According to HSE, a film with its surfaces parallel to the (001) planes of Pd₂Al (~15 Å thick, outermost Pd replaced by Ag) has a computed Eg of 0.0 eV.